Calculations on dissolved Cu in W2C (space group P-31m) (rich limits set by the pure elements or spontaneous vacancies, ignoring other compounds) with RPBE on r²SCAN geometries (remark: the same calculation in r2SCAN missed its lab check) yield an equilibrium activation energy Q for diffusion via W vacancies in the W-rich limit, measured from its lowest-energy site of 4.03 eV and an equilibrium activation energy Q for diffusion via W vacancies in the C-rich limit, measured from its lowest-energy site of 3.97 eV.